DFT results

We ran DFT (r2SCAN) on Ba2CN2BrI in Cm and found that its minimum optical phonon frequency ω_min at the Γ point (imaginary modes negative) is 48.49 cm^-1, its ⟨ε∞⟩ is 3.275 and its n∞ (orientational average) is 1.810.
We ran HSE06+D3(BJ) on Nb2S (niobium sulfide) in P4/nmm (+3% strain along the [110] axis, no transverse cell relaxation) and found that its minimum optical phonon frequency ω_min at the Γ point (imaginary modes negative) is -76.44 cm^-1.
When Rb2PdF5 (rubidium palladium fluoride) in P4/mmm is calculated with HSE12s, the minimum optical phonon frequency ω_min at the Γ point (imaginary modes negative) is 46.87 cm^-1.
When hexagonal chromium disilicide is calculated with DFT-PBEsol, the minimum optical phonon frequency ω_min at the Γ point (imaginary modes negative) is 205.4 cm^-1.